the aqueous cleavage of the Si-O bond of Si(OH)F2-OSi(OH)3 (a cluster model of SiO2) by OH⁻ with N(CH3)4⁺ (3 further explicit waters, etchant at 1 mol/L, its parts already together, associative path) was studied in PBE0-D3(BJ)/SMD//B3LYP-D4 (remark: this method missed its lab check; the change with temperature is unreliable), where its log10 of the Eyring rate per bond in s⁻¹ (80 °C, 1 mol/L of preassociated etchant) equals 2.9.
Within ωB97M-V/C-PCM//B3LYP-D4, the reaction in water in which ClO⁻ oxidizes the Si-H bond of Si(GeH$_{3}$)$_{3}$-H (a molecular model of SiGe) (3 further explicit waters, etchant at 1 mol/L, multistep oxidation) (remark: this method missed its lab check; the change with temperature is unreliable; only the oxidant's O transfer was searched, and its Cl transfer may be much faster) is found to have a log10 of the Eyring rate per bond in s⁻¹ (80 °C, 1 mol/L of etchant) of -2.3.
Within ωB97M-V/C-PCM//B3LYP-D4, the Ge-F cleavage step Ge(OH)$_{3}$-F + HF + H$_{3}$O⁺ in water (3 further explicit waters, etchant at 1 mol/L, its parts already together, associative path) (remark: this method missed its lab check; the change with temperature is unreliable) is found to have a log10 of the Eyring rate per bond in s⁻¹ (80 °C, 1 mol/L of preassociated etchant) of 5.8.
the aqueous cleavage of the Si-H bond of Si(OSiH3)3-H (a cluster model of silicon's native oxide) by water (helped by ethylenediamine) (3 further explicit waters, etchant at 1 mol/L, associative path) was studied in LC-ωPBE-D3(BJ)/SMD//B3LYP-D4 (remark: this method missed its lab check; the change with temperature is unreliable), where its log10 of the Eyring rate per bond in s⁻¹ (80 °C, 1 mol/L of etchant) equals 2.3.
HCl-induced Ti–O bond scission in Ti(OH)$_{3}$-OSi(OH)$_{3}$ (a cluster representing titanium silicate) in water (3 further explicit waters, etchant at 1 mol/L, its parts already together, a path on which the metal first binds the new group) was studied in PBE0-D3(BJ)/SMD//B3LYP-D4 (remark: this method missed its lab check; the metal has fewer neighbors than in many solids, so may react far more easily than its film; the metal may hold too few waters; ωB97M-V's barriers on metals are below measured ones; forms with a further bridge, which can be much lower, were left out), where its log10 of the Eyring rate per bond in s⁻¹ (25 °C, 1 mol/L of preassociated etchant) equals 6.1.
Within PBE0-D3(BJ)/SMD//B3LYP-D4, aqueous-phase scission of the silicon–oxygen bond in Si(OSiH$_{3}$)(OH)$_{2}$-OSiH$_{3}$ (a molecular model for SiO$_{2}$) by the F⁻ ion (1 further explicit water, etchant at 1 mol/L, associative path) (remark: this method missed its lab check; the change with temperature is unreliable; with so few waters the barrier may be far off) is found to have a log10 of the Eyring rate per bond in s⁻¹ (80 °C, 1 mol/L of etchant) of 4.8.
aqueous-phase scission of the zirconium–oxygen bond in ZrF$_{3}$-OZr(OH)$_{3}$ (a molecular model for ZrO$_{2}$) by the HF$_{2}$⁻ ion (3 further explicit waters, etchant at 1 mol/L, a path on which the metal first binds the new group) was studied in ωB97M-V/C-PCM//B3LYP-D4 (remark: this method missed its lab check; the metal has fewer neighbors than in many solids, so may react far more easily than its film; the metal may hold too few waters; ωB97M-V's barriers on metals are below measured ones; forms with a further bridge, which can be much lower, were left out), where its log10 of the Eyring rate per bond in s⁻¹ (25 °C, 1 mol/L of etchant) equals 4.7.
Within PBE0-D3(BJ)/SMD//B3LYP-D4, the reaction of Si(NHSiH$_{3}$)$_{2}$(OH)-NHSiH$_{3}$ (cluster model of silicon nitride) with HO$_{2}$⁻ in water that cleaves the Si-N bond of the cluster while leaving the O-O bond of HO$_{2}$⁻ intact (3 further explicit waters, etchant at 1 mol/L, associative path) (remark: this method missed its lab check; the change with temperature is unreliable; ωB97M-V's Si-N barriers are far below those from measured etch rates) is found to have a log10 of the Eyring rate per bond in s⁻¹ (80 °C, 1 mol/L of etchant) of 4.0.
aqueous-phase scission of the niobium–oxygen bond in NbO(OH)2-ONbO(OH)2 (a molecular model for Nb2O5) by the HF2⁻ ion (3 additional explicit waters, etchant concentration 1 mol/L, via initial coordination of the entering group to the metal) was studied in ωB97M-V/C-PCM//B3LYP-D4 (remark: this method missed its lab check; the change with temperature is unreliable; rough, as its top isn't a saddle; the metal has fewer neighbors than in many solids, so may react far more easily than its film; the metal may hold too few waters; ωB97M-V's barriers on metals are below measured ones; forms with a further bridge, which can be much lower, were left out), where its log10 of the Eyring rate per bond in s⁻¹ (80 °C, 1 mol/L of etchant) equals 3.4.
In-N bond breaking by acid hydrolysis (H$_{3}$O⁺, aqueous) in the InCl$_{2}$(H$_{2}$O)-NHIn(OH)$_{2}$(H$_{2}$O) cluster model of InN (3 further explicit waters, etchant at 1 mol/L, hydrolysis) was studied in ωB97M-V/C-PCM//B3LYP-D4 (remark: this method missed its lab check; the change with temperature is unreliable; the metal has fewer neighbors than in many solids, so may react far more easily than its film; the metal may hold too few waters; ωB97M-V's barriers on metals are below measured ones; forms with a further bridge, which can be much lower, were left out), where its log10 of the Eyring rate per bond in s⁻¹ (80 °C, 1 mol/L of etchant) equals 1.6 and its log10 of the Eyring rate per bond in s⁻¹ (160 °C, 1 mol/L of etchant) equals 3.6.
cleavage of the Si–O bond in Si(CH$_{3}$)(OH)$_{2}$-OSiH$_{3}$, a molecular model of low-k organosilicate glass, by the OH⁻ ion in water (4 further explicit waters, etchant at 1 mol/L, associative path) was studied in r2SCAN-D4/SMD//B3LYP-D4 (remark: this method missed its lab check; the change with temperature is unreliable), where its log10 of the Eyring rate per bond in s⁻¹ (80 °C, 1 mol/L of etchant) equals 3.0.
Within r2SCAN-D4/SMD//B3LYP-D4, Ti–O bond breaking mediated by two HF in the TiO$_{2}$ model compound Ti(OH)$_{3}$-OTi(OH)$_{3}$ in water (3 further explicit waters, etchant at 1 mol/L, its parts already together, a path on which the metal first binds the new group) (remark: this method missed its lab check; the change with temperature is unreliable; the metal has fewer neighbors than in many solids, so may react far more easily than its film; the metal may hold too few waters; ωB97M-V's barriers on metals are below measured ones; forms with a further bridge, which can be much lower, were left out) is found to have a log10 of the Eyring rate per bond in s⁻¹ (80 °C, 1 mol/L of preassociated etchant) of 4.6.
In-N bond breaking by HF(aq) plus H$_{3}$O⁺(aq) in InN modeled as an In(OH)F(H$_{2}$O)-NHIn(OH)$_{2}$(H$_{2}$O) cluster (3 further explicit waters, etchant at 1 mol/L, its parts already together, a path on which the metal first binds the new group) was studied in ωB97M-V/C-PCM//B3LYP-D4 (remark: this method missed its lab check; the change with temperature is unreliable; the metal has fewer neighbors than in many solids, so may react far more easily than its film; the metal may hold too few waters; ωB97M-V's barriers on metals are below measured ones; forms with a further bridge, which can be much lower, were left out), where its log10 of the Eyring rate per bond in s⁻¹ (80 °C, 1 mol/L of preassociated etchant) equals 3.9.
the aqueous cleavage of the Si-Si bond of Si(OSiH3)2(SiH3)-SiH3 (a cluster model of silicon under its native oxide) by F⁻ (3 further explicit waters, etchant at 1 mol/L, associative path) was studied in ωB97M-V/C-PCM//B3LYP-D4 (remark: this method missed its lab check; the change with temperature is unreliable; B3LYP-D4 and ωB97M-V disagree, so the saddle may be misplaced), where its log10 of the Eyring rate per bond in s⁻¹ (80 °C, 1 mol/L of etchant) equals 3.8.
the cleavage of the Si–Cl bond in Si(SiH$_{3}$)$_{3}$–Cl (a cluster model of halogen-etched silicon) by HF in aqueous solution (no further explicit waters, etchant at 1 mol/L, direct path with no adduct) was studied in DLPNO-CCSD(T)/CBS//B3LYP-D4 plus ωB97M-V/SMD solvation (remark: this method missed its lab check; the change with temperature is unreliable), where its log10 of the Eyring rate per bond in s⁻¹ (80 °C, 1 mol/L of etchant) equals -12.8.
water-induced splitting of the B(OH)$_{2}$-OSi(OH)$_{3}$ cluster (borosilicate glass model) at its B-O linkage in aqueous medium (1 further explicit water, in pure water, associative path) was studied in LC-ωPBE-D3(BJ)/SMD//B3LYP-D4 (remark: this method missed its lab check; the change with temperature is unreliable), where its log10 of the Eyring rate per bond in s⁻¹ (80 °C, in pure water) equals -0.2 and its log10 of the Eyring rate per bond in s⁻¹ (160 °C, in pure water) equals 0.7.
Within r2SCAN-D4/SMD//B3LYP-D4, the Si-H oxidation step for SiGeSn in aqueous PAA (peracetic acid) modeled with the Si(SiH$_{3}$)(SnH$_{3}$)(OH)-H cluster (3 further explicit waters, etchant at 1 mol/L, multistep oxidation) (remark: this method missed its lab check; the change with temperature is unreliable) is found to have a log10 of the Eyring rate per bond in s⁻¹ (80 °C, 1 mol/L of etchant) of 2.2.
Within ωB97M-V/C-PCM//B3LYP-D4, oxidation in aqueous solution of the Si-Si bond in SiH-Si at a corner atom of a ten-silicon-atom cage capped with H, mimicking a (111) face, by H$_{2}$O$_{2}$ together with NH$_{3}$ (3 further explicit waters, etchant at 1 mol/L, its parts already together, multistep oxidation) (remark: this method missed its lab check; the change with temperature is unreliable) is found to have a log10 of the Eyring rate per bond in s⁻¹ (80 °C, 1 mol/L of preassociated etchant) of -0.6.
Within r2SCAN-D4/SMD//B3LYP-D4, the aqueous cleavage of the Si-N bond of SiCl(OH)2-NHSiH3 (a cluster model of nitride with leftover Cl) by F⁻ (3 further explicit waters, etchant at 1 mol/L, associative path) (remark: this method missed its lab check; the change with temperature is unreliable; ωB97M-V's Si-N barriers are far below those from measured etch rates) is found to have a log10 of the Eyring rate per bond in s⁻¹ (80 °C, 1 mol/L of etchant) of 3.4.
Within PBE0-D3(BJ)/SMD//B3LYP-D4, the aqueous cleavage of the Si-C bond of Si(OH)F2-CH2SiH3 (a cluster model of SiC or SiCO) by OH⁻ with N(CH3)4⁺ (3 further explicit waters, etchant at 1 mol/L, its parts already together, associative path) (remark: this method missed its lab check; the change with temperature is unreliable) is found to have a log10 of the Eyring rate per bond in s⁻¹ (80 °C, 1 mol/L of preassociated etchant) of -4.8.
Within PBE0-D3(BJ)/SMD//B3LYP-D4, P–O bond cleavage in PO(OH)$_{2}$-OPO(OH)$_{2}$ (a cluster model of phosphosilicate glass) by H$_{3}$PO$_{4}$ in aqueous solution (3 further explicit waters, etchant at 1 mol/L, associative path) (remark: this method missed its lab check; the change with temperature is unreliable) is found to have a log10 of the Eyring rate per bond in s⁻¹ (80 °C, 1 mol/L of etchant) of -4.0 and a log10 of the Eyring rate per bond in s⁻¹ (160 °C, 1 mol/L of etchant) of -1.0.
Within LC-ωPBE-D3(BJ)/SMD//B3LYP-D4, the aqueous cleavage of the Ge-Ge bond of Ge(GeH$_{3}$)$_{2}$(OH)-GeH$_{3}$ (a cluster model of germanium) by HF with H$_{3}$O⁺ (3 further explicit waters, etchant at 1 mol/L, its parts already together, associative path) (remark: this method missed its lab check; the change with temperature is unreliable; ωB97M-V's barriers for Ge and SiGe are far above those from measured etch rates) is found to have a log10 of the Eyring rate per bond in s⁻¹ (80 °C, 1 mol/L of preassociated etchant) of -13.5.
Within ωB97M-V/C-PCM//B3LYP-D4, Ti-O bond breaking by acid hydrolysis (H$_{3}$O⁺, aqueous) in the Ti(OH)$_{3}$-OTi(OH)$_{3}$ cluster model of TiO$_{2}$ (6 further explicit waters, etchant at 1 mol/L, hydrolysis) (remark: this method missed its lab check; the change with temperature is unreliable; the metal has fewer neighbors than in many solids, so may react far more easily than its film; the metal may hold too few waters; ωB97M-V's barriers on metals are below measured ones; forms with a further bridge, which can be much lower, were left out) is found to have a log10 of the Eyring rate per bond in s⁻¹ (80 °C, 1 mol/L of etchant) of 4.7 and a log10 of the Eyring rate per bond in s⁻¹ (160 °C, 1 mol/L of etchant) of 6.2.
aqueous-phase scission of the silicon–oxygen bond in SiF$_{3}$-OSi(OH)$_{3}$ (a molecular model for SiO$_{2}$) by the HF$_{2}$⁻ ion (2 further explicit waters, etchant at 1 mol/L, associative path) was studied in ωB97M-V/C-PCM//B3LYP-D4 (remark: this method missed its lab check; the change with temperature is unreliable), where its log10 of the Eyring rate per bond in s⁻¹ (80 °C, 1 mol/L of etchant) equals 7.7.